DFT results

GGA-PBEsol run on disodium disulfide (I4/mmm) finished: electron effective mass = 0.56 mₑ
optB88-vdW run on K3RbLi4Te4 (potassium rubidium lithium telluride) (I4mm) finished: electron effective mass = 0.22 mₑ
rVV10 run on bismuth thiobromide (P21/m), sheet, 1 layer finished: electron effective mass = 0.27 mₑ
r2SCAN meta-GGA run on ordered Sc2S2.5Se0.5 (C2/m) (remark: doubtful) finished: electron effective mass = 0.41 mₑ
r2SCAN+D3(BJ) run on AuAsO4 (I-4) finished: electron effective mass = 1.98 mₑ
r2SCAN meta-GGA run on Na2ZnTiSSe3 (Cm) (remark: doubtful) finished: electron effective mass = 0.89 mₑ
r2SCAN meta-GGA run on Mg2Ta4Se3S5 (Pm) finished: electron effective mass = 0.69 mₑ
GGA-PBEsol run on Li3Ba2TaN4 (lithium barium tantalum nitride) (C2/c) finished: electron effective mass = 0.97 mₑ
r2SCAN meta-GGA run on BaMo2F8 (barium molybdenum fluoride) (Immm) (remark: not the ground state; doubtful) finished: electron effective mass = 0.82 mₑ
r2SCAN meta-GGA run on Ag2SiTe3 (Cc) finished: electron effective mass = 0.10 mₑ
HSE12 run on GeGaSbSe (P3m1), sheet, 2 layers finished: electron effective mass = 0.15 mₑ
HSE06+D3(BJ) run on SbSeCl (P21/m), sheet, 3 layers finished: electron effective mass = 0.26 mₑ